Simulation summary

| Formula | Space group | Theory | ΔHf [eV atom⁻¹] |
|---|---|---|---|
| PdNiGeSi | Pm | r2SCAN+rVV10 | -0.42 |